DFT results

the reaction MoBr4(g) + 1/2 Si2H6(g) → Mo(s) + SiBr4(g) + 3/2 H2(g); CCSD(T) with measured sublimation enthalpies; reaction enthalpy ΔH at T = 298 K -3.20 eV
reaction Ru(cymene)(chd)(g) + 43/2 O2(g) → Ru(s) + 16 CO2(g) + 11 H2O(g), chd: 1,3-cyclohexadiene, cymene: p-cymene; ωB97M(2) with measured sublimation enthalpies (remark: the same calculation in ωB97M-V missed its lab check); reaction enthalpy ΔH at T = 298 K -91.95 eV